First-principles data

ZnCdGe2O6 in P21/c was studied in DFT (r2SCAN), where its DOS effective mass of electrons m_de equals 0.29 m₀, its lightest principal electron mass equals 0.27 m₀, its m*_e along the heaviest axis equals 0.31 m₀, its energy separation to the next conduction band at the CBM equals 2.39 eV, its density of states effective mass of holes m_dh equals 4.83 m₀ and its hole effective mass in the lightest direction equals 1.78 m₀.

Within DFT (r2SCAN), Tl2TeCl6 in Fm-3m is found to have a DOS effective mass of electrons m_de of 1.537 m₀, a lightest principal electron mass of 0.591 m₀, a m*_e along the heaviest axis of 0.591 m₀, an energy separation to the next conduction band at the CBM of 1.10 eV, a density of states effective mass of holes m_dh of 10.128 m₀ and a hole effective mass in the lightest direction of 2.809 m₀.